Computed values

bare Ru(0001), reaction HfCp(NMe2)3 → C11H22HfN3* + H* (by C-H scission; HfCp(NMe2)3 = (cyclopentadienyl)tris(dimethylamido)hafnium) at a full inhibitor layer of trimethylamine (bound by NMe3 → C3H8N* + ½ H2; 3.2 per nm²), less one molecule per cell,, 1.57 nm² cell / rev-vdW-DF2//r2SCAN+rVV10 (remark: not checked against measurements) / E_TS relative to the separated reactants -0.30 eV / energy barrier with respect to the adsorbed state 0.58 eV / ΔE‡ shift of the TS level by the inhibitor (inhibited − uninhibited, best site on each) 2.03 eV / adsorbed-product state energy with respect to the isolated reactants -0.88 eV
amorphous Al2O3 surface bearing 7.2 OH groups per nm², reaction [C5H7O2]* + WCl5 → Cl* + [C5H7O2]WCl4* at a full inhibitor layer of acetylacetone (enol) (bound by Hacac + OH* → C5H7O2* + H2O; 3.6 per nm²), less one molecule per cell,, A = 1.11 nm² per cell / r2SCAN+rVV10 (remark: not checked against measurements; a surface atom is drawn up, over an unknown barrier; from a constrained structure, not a true saddle; one patch of a glass that a learned potential made; the slab has a lower form) / E_TS relative to the separated reactants -0.91 eV / energy barrier with respect to the adsorbed state 0.40 eV
a-SiO_x with x = 1.75 (simulation cell: Si40O70), reaction Si-Si + HF → Si-F + H-Si of one molecule with one Si-Si bond, minimum encountered when sampling such bonds / r2SCAN+rVV10 (remark: barely checked against measurements; the glass is a bond-switching model; probably about 0.2 eV too low, to judge by coupled cluster on molecules; a higher saddle may lie on the way) / reaction barrier measured from the free molecule and the empty glass 0.98 eV
amorphous HfO2 surface bearing 6.7 OH groups per nm², reaction O-[C4H12NSi]* + Hf(MeCp)2Me2 → O-Hf(MeCp)2Me* + [C4H12NSi]Me (Hf(MeCp)2Me2 = dimethylbis(methylcyclopentadienyl)hafnium) at a full inhibitor layer of bis(dimethylamino)dimethylsilane (bound by SiMe2(NMe2)2 + H* → SiC4H12N* + C2H7N; 1.7 per nm²), less one molecule per cell,, A = 1.19 nm² per cell / optB88-vdW//r2SCAN+rVV10 (remark: not checked against measurements; an unconfirmed saddle; one patch of a glass that a learned potential made; other bonds change too) / E_TS relative to the separated reactants 1.39 eV / energy barrier with respect to the adsorbed state 2.95 eV
bare tungsten(110), reaction Mo(NMe2)4 → C8H23MoN4* + H* (by C-H scission; Mo(NMe2)4 = tetrakis(dimethylamido)molybdenum) at a full inhibitor layer of acetic acid (bound by AcOH → C2H3O2* + ½ H2; 7.4 per nm²), less one molecule per cell,, A = 1.48 nm² per cell / rev-vdW-DF2//r2SCAN+rVV10 (remark: not checked against measurements; an unconfirmed saddle; the inhibitors move aside, over an unknown barrier) / E_TS relative to the separated reactants 1.97 eV / energy barrier with respect to the adsorbed state 2.36 eV / ΔE‡ shift of the TS level by the inhibitor (inhibited − uninhibited, best site on each) 5.79 eV
amorphous WO3 with 4.1 × 10¹⁴ OH/cm² (model of W native oxide), reaction O-H* + MoCl5 → O-MoCl4* + HCl at a full inhibitor layer of bis(dimethylamino)dimethylsilane (bound by SiMe2(NMe2)2 + 2 H* → SiC4H13N* + C2H7N; 2.0 per nm²), less one molecule per cell,, A = 1.46 nm² per cell / r2SCAN+rVV10 (remark: not checked against measurements; a structure isn't fully relaxed; from a constrained structure, not a true saddle; one patch of a glass that a learned potential made) / E_TS relative to the separated reactants -1.42 eV / energy barrier with respect to the adsorbed state 0.45 eV / ΔE‡ shift of the TS level by the inhibitor (inhibited − uninhibited, best site on each) -1.21 eV
bare molybdenum(110), reaction Mo(MeCp)(CO)2(NO) → O* + C8H7MoNO2* (Mo(MeCp)(CO)2(NO) = dicarbonyl(methylcyclopentadienyl)(nitrosyl)molybdenum) at a full inhibitor layer of butanethiol (bound by BuSH → C4H9S* + ½ H2; 5.9 per nm²), less one molecule per cell,, A = 1.54 nm² per cell / optB88-vdW//r2SCAN+rVV10 (remark: not checked against measurements; the inhibitors move aside, over an unknown barrier; the top may be a constrained point on the way into the layer) / E_TS relative to the separated reactants 0.54 eV / ΔE‡ shift of the TS level by the inhibitor (inhibited − uninhibited, best site on each) 6.52 eV
methylated a-SiO2 slab modeling SiOCH, bearing 2.8 Si-CH3 groups and 1.4 OH groups per nm², reaction [C5H8O2]H* + RuO4 → [C5H8O2]ORuO2(OH)* at a full inhibitor layer of pivalic acid (bound by tBuCOOH + OH* → C5H9O2* + H2O; 0.7 per nm²), A = 1.45 nm² per cell / rev-vdW-DF2//r2SCAN+rVV10 (remark: not checked against measurements; one patch of a glass that a learned potential made; the slab may have a lower form) / E_TS relative to the separated reactants 0.79 eV / energy barrier with respect to the adsorbed state 1.25 eV / adsorbed-product state energy with respect to the isolated reactants -0.97 eV
non-crystalline Si3N4 with 4.3 surface NH2 and 4.3 surface NH per square nanometer, reaction Ru(tmm)(CO)3 → Ru(tmm)(CO)2* + CO (Ru(tmm)(CO)3 = tricarbonyl(trimethylenemethane)ruthenium) at a full inhibitor layer of acetylacetone (enol) (bound by Hacac + NH2* → C5H7O2* + NH3; 3.4 per nm²), A = 1.16 nm² per cell / ωB97M-V//r2SCAN+rVV10 (remark: not checked against measurements; from a constrained structure, not a true saddle; its edge-sharing tetrahedra may be unusually reactive; one patch of a glass that a learned potential made; the slab has a lower form) / E_TS relative to the separated reactants 5.79 eV / energy barrier with respect to the adsorbed state 6.32 eV / ΔE‡ shift of the TS level by the inhibitor (inhibited − uninhibited, best site on each) 4.94 eV
carbon-doped oxide (SiCOH) with one CH3 for every three Si (amorphous Si30C10O55H30 model), reaction Si-CH3 + HF → Si-F + CH4 of one molecule with one Si-CH3 bond, one site picked for a low-lying product, d(Si–C) = 1.83 Å, attacked Si bound to 3 O + 1 C, leaving C to 3 H + 1 Si, ∠Si–C–X = 110°, 111°, 112° / r2SCAN+rVV10 (remark: barely checked against measurements; the glass is a bond-switching model; probably about 0.2 eV too low, to judge by coupled cluster on molecules) / reaction barrier measured from the free molecule and the empty glass 1.24 eV / activation energy relative to the molecule's lowest-energy state next to the bond 1.38 eV
TiN (100), bare, reaction [C2H6N]* + Ru(chd)(CO)3 → [C2H6N]Ru(chd)(CO)2* + CO (Ru(chd)(CO)3 = tricarbonyl(1,3-cyclohexadiene)ruthenium) at a full inhibitor layer of bis(dimethylamino)dimethylsilane (bound by SiMe2(NMe2)2 → SiC4H12N* + C2H6N*; 1.1 per nm²), A = 1.78 nm² per cell / r2SCAN+rVV10 (remark: not checked against measurements; a spectator ligand has slipped on or left its metal; from a constrained structure, not a true saddle; its electronic state is in doubt; the true top may be higher) / E_TS relative to the separated reactants 1.45 eV / energy barrier with respect to the adsorbed state 2.42 eV
amorphous MoO3 with 4.1 OH per nm² (a model of molybdenum's native oxide), reaction O-[C6H11]* + HfCl4 → O-HfCl3* + [C6H11]Cl at a full inhibitor layer of 3-hexyne (bound by hexyne + H* → C6H11*; 2.7 per nm²), less one molecule per cell,, 1.46 nm² cell / rev-vdW-DF2//r2SCAN+rVV10 (remark: not checked against measurements; a structure isn't fully relaxed; from a constrained structure, not a true saddle; one patch of a glass that a learned potential made) / E_TS relative to the separated reactants 1.07 eV / energy barrier with respect to the adsorbed state 1.93 eV
bare copper(111), reaction HfCp2Cl2 → Hf(C5H5)2Cl* + Cl* (HfCp2Cl2 = dichlorobis(cyclopentadienyl)hafnium) at a full inhibitor layer of acetic acid (bound by AcOH → C2H3O2* + ½ H2; 6.7 per nm²), less one molecule per cell,, A = 1.48 nm² per cell / optB88-vdW//r2SCAN+rVV10 (remark: not checked against measurements; the inhibitors move aside, over an unknown barrier) / E_TS relative to the separated reactants 0.94 eV / energy barrier with respect to the adsorbed state 1.72 eV / ΔE‡ shift of the TS level by the inhibitor (inhibited − uninhibited, best site on each) 1.27 eV
PSG with a 1:8 P:Si atomic ratio (modeled as Si32P4O74), reaction P-O + H2 → P-H + H-O of one molecule with one P-O bond, minimum encountered when sampling such bonds / r2SCAN+rVV10 (remark: barely checked against measurements; the glass is a bond-switching model; probably about 0.2 eV too low, to judge by coupled cluster on molecules; a higher saddle may lie on the way; the H passes by way of another atom) / reaction barrier measured from the free molecule and the empty glass 2.05 eV
hydroxylated monoclinic ZrO2(-111), with 4.5 bridging OH per nm², reaction [C4H10O3P]H* + HfCl4 → [C4H10O3P]HfCl3* + HCl at a full inhibitor layer of butylphosphonic acid (bound by BuPO3H2 + OH* → PC4H10O3* + H2O; 4.5 per nm²), 1.33 nm² cell / rev-vdW-DF2//r2SCAN+rVV10 (remark: not checked against measurements; an unconfirmed saddle; the reference layer relaxed to a lower form) / E_TS relative to the separated reactants 0.37 eV / energy barrier with respect to the adsorbed state 1.33 eV
(2×1) Si(100) with H on every dimer atom, one each, etch step (*Si)SiCl3 + Cl(g) → *Si• + SiCl4(g) (Cl• breaking the last Si-Si back bond; once the site has reacted with 2 HCl), surface area of 1.18 nm² per cell / HSE06-D3(BJ)//r2SCAN+rVV10 (remark: this method missed its lab check on barriers; a barrierless path may exist; its electronic state is in doubt; semilocal DFT tends to lower or remove radicals' barriers; the saddle covers only a later part of the step; without the halogen atom's spin-orbit coupling) / transition state energy with respect to the separated reactants -0.84 eV